Simulation summary

Calculations on Au$_2$Ge$_2$BiSb [Pm] (-0.5% strain applied along the [001] axis) with PBEsol yield a volume of 22.2 Å³/atom. Calculations on MgAs$_2$O$_6$ [P-31m] with r2SCAN-L yield a volume of 10.1 Å³/atom. With HSE06, we obtain for Cd4MgSe4Te [Imm2] a volume of 29.8 Å³/atom. With PBEsol, we obtain for RhSrSi$_3$ [I4mm] a computed energy band gap of 0.00 eV. With AM05, we obtain for Co$_2$AuLa [R3m] a magnetic moment of 0.65 Bohr magnetons per atom. Calculations on Al$_6$P$_3$As$_2$Sb [P3m1] with HSE06 yield a CBM effective mass of 0.36 mₑ. Calculations on GaCdSbTe [R3m] (+0.75% equibiaxial strain in (0001)) with mBJ yield a computed energy band gap of 0.63 eV. With Tersoff (force field), we obtain for wurtzite zinc monoxide [P6$_3$mc] (-2.25% biaxial strain parallel to (10-10), zero out-of-plane strain) an energy relative to the unstrained structure of 12.45 meV/atom and a mean in-plane stress σ$_∥$ (positive = tensile) of -7.795 GPa. Calculations on Cd5SSe4 [R3m] with HSE06 yield a volume of 28.3 Å³/atom. Calculations on InAl2BSb4 [Amm2] with LDA yield a near-Fermi-level density of states (DOS, window half-width ≈ 0.2 eV) of 0.055 states/eV per atom. With LDA, we obtain for ordered GeS$_{0.2}$Te$_{0.8}$ [R-3m] (remark: doubtful: the gap is so narrow that the bands may be inverted) an orientationally averaged effective hole mass (harmonic average) of 0.020 mₑ. Calculations on TaLuN$_2$ [P6$_3$/mmc] with MACE-MPA-0 (machine-learned potential) yield a minimum optical phonon frequency ω$_{min}$ at the Γ point (imaginary modes negative) of 93.19 cm-1.